| crystal | symmetry | system | functional | theoretical energy gap [eV] | expt. |
|---|---|---|---|---|---|
| Y2TeS | P63/mmc, No. 194 | (11-20) surface plane, 6.0 Å film | HSE06 | 0.00 | - |
| Sc2NbZn | P4/mmm, No. 123 | (110) surface plane, 4.3 Å film | HSE06 | 0.00 | - |
| CdTe | I4/m | - | evGW0@r²SCAN | 1.68 | CdTe (zincblende, F-43m): band gap 1.43 eV (298 K) |
| Be2In4SiGeN8 | Amm2 | - | HSE06 | 2.27 | - |
| Mg3Y3PtSi2 | P-62m, No. 189 | - | HISS+SOC | 0.00 | - |
| In3Al2N2P3 | R3m | (11-20) surface, 3.8 Å film | HSE06 | 2.80 | - |
| ZrNb2WN4 | P3m1, No. 156 | (11-20) surface plane, 7.4 Å film | BLYP | 0.00 | - |
| Hf2Mo3Ge4 | P21/c, No. 14 | (100) surface plane, 12.8 Å film | vdW-DF2 | 0.00 | - |
| Ti2Al3 | P4/m, No. 83 | - | HSEsol | 0.00 | - |
| SrPbAl2O6 | Fm-3m, No. 225 | - | HSE06 | 0.00 | - |
| Sn6B3O9BrCl2 | R3, No. 146 | - | PBEsol | 2.66 | - |
| Ga2TeS | P-3m1, No. 164 | - | LDA | 0.59 | - |
| CsC2N5 | C2/c, No. 15 | (001) surface plane, 9.0 Å film | HSE06 | 5.97 | - |
| CrRh8 | I4/mmm, No. 139 | (100) surface plane, 8.0 Å film | rev-vdW-DF2 | 0.00 | - |
| Ba3Sr | C2/m | (100) surface, 6.1 Å film | PBEsol | 0.00 | - |
| NbCuTe2 | P21/m, No. 11 | (001) surface plane, 13.8 Å film | HSE06 | 0.00 | - |
| ZrPtPdIn | F-43m | - | HSE12+SOC | 0.00 | - |
| Sr5CaO6 | C2/m, No. 12 | (010) surface plane, 5.4 Å film | HSE12 | 2.39 | - |
| CoPd3 | P4/mmm | (110) surface, 3.8 Å film | HSE12s | 0.00 | - |
| CaAu5Ga2 | Immm, No. 71 | - | rev-vdW-DF2 | 0.00 | - |
| wurtzite-derived Mg2SbN3 | - | (110) surface plane, 15.4 Å film | HSE06 | 2.44 | - |
| Sc6Au5Ga | Cmmm | (010) surface, 21.4 Å film | HISS | 0.00 | - |
| Ba2MgF6 | P-3m1, No. 164 | (10-10) surface plane, 9.9 Å film | r²SCAN+SOC | 5.92 | - |
| ReAuGa2 | Pmma | - | HSE06 | 0.00 | - |